Within WC, monoclinic Hf$_{3}$Si$_{3}$N$_{8}$ in Pm is found to have an E$_{f}$ of -1.47 eV per atom.
trigonal PbSi$_{5}$C$_{3}$Ge$_{3}$ in P3m1 was studied in GGA-PBE, where its E$_{f}$ equals 0.48 eV per atom.